Simulation summary

Pb3S2Se (P-3m1, No. 164)
functional: DFT (PBEsol)
atomic volume: 27 Å³/atom

Zn3InAlSe3S3 (P1, No. 1)
functional: DFT (PBEsol)
atomic volume: 23 Å³/atom